WC run on Ta3TiW2C3 (space group P3m1) finished: density of states within about 0.2 eV of the Fermi energy = 0.491 states/eV per atom
r²SCAN run on LaScSe3 (space group Pnma) finished: volume = 26 Å³ per atom
HSE06+D3 run on AgBO2 (space group C2/c) finished: a = 6.192 angstrom, unit-cell edge length b = 8.382 angstrom, c-axis lattice parameter = 4.028 angstrom, mass density = 5.096 g/cm^3, mean nearest-neighbour (NN) spacing = 1.646 angstrom, β angle of the conventional unit cell = 110.1 deg
r2SCAN+D3(BJ)-ATM run on Zr4InN2S (space group P-6m2), on the lattice of Zr4InC2S finished: theoretical bandgap energy = 0.0 eV
LDA run on InAl3P2Sb2 (space group Cm), +2.25% shear, axes [010] and [001] (remark: without LO-TO splitting) finished: maximum zone-center phonon frequency (no LO-TO splitting) = 394 cm⁻¹
PBEsol run on LaIn2BiS4 (space group P2/m) finished: enthalpy of formation = -0.9 eV/atom
HSE06 run on NaAlO2 (space group I-42d), keeping the NaGaO2 lattice finished: theoretical bandgap energy = 5.4 eV
r²SCAN run on LaLuO3 (space group Pnma), +1% uniaxial strain along [100] finished: lowest optical-branch frequency at the BZ center (negative for an imaginary mode) = 75.74 cm⁻¹, direction-averaged optical dielectric constant = 4.356, long-wavelength refractive index n∞ averaged over polarisation directions = 2.087
HSE06+D3(BJ) run on SnMoS4 (space group R3m) finished: theoretical direct band gap = 1.514 eV
PBEsol run on PbSn2ZnSe2S2 (space group Cm) (remark: doubtful) finished: direction-averaged optical dielectric constant = 14.11, long-wavelength refractive index n∞ averaged over polarisation directions = 3.756
PBEsol run on Cs2ScCl5 (space group P4/mmm) (remark: without LO-TO splitting) finished: maximum zone-center phonon frequency (no LO-TO splitting) = 312 cm⁻¹
r2SCAN+D3(BJ) run on RbH2I (space group Pmmn) finished: mass density = 3.269 g/cm^3, mean nearest-neighbour (NN) spacing = 1.915 angstrom, a = 5.094 angstrom, unit-cell edge length b = 5.414 angstrom, Rb-site bond length averaged over the 6 nearest neighbours = 3.174 angstrom